{"formula": "CaC6", "sg": "R-3m", "xc": "r2SCAN+D3(BJ)", "volume [Å³/atom]": 10}
{"formula": "hafnium titanium sulfide (HfTi7S8)", "sg": "P-6m2, no. 187", "xc": "PBEsol", "volume [Å³/atom]": 15}